Simulation summary

crystal, symmetry, theory, "κph,a (300 K, r2SCAN BTE) [W/(m·K)]", "κL along b at 300 K (r2SCAN, phonon BTE) [W/(m·K)]", c-axis lattice thermal conductivity at 300 K from the Boltzmann transport equation with r2SCAN [W/(m·K)], "Λ50 at 300 K (phonon BTE, r2SCAN) [nm]", "average LTC at 300 K excluding isotope scattering, from r2SCAN Boltzmann transport calculations [W/(m·K)]", 4ph scattering rate Γ_4ph normalised by the total rate for heat-carrying modes at 300 K (BTE with r2SCAN force constants) [%]
Sc2S3, Fddd, DFT-r2SCAN, 5.33, 5.17, 4.96, 56.8, 5.17, 3.7
PbInSeI, R3m, r2SCAN+rVV10, 0.81, 0.81, 0.68, 6.4, 0.77, 13.0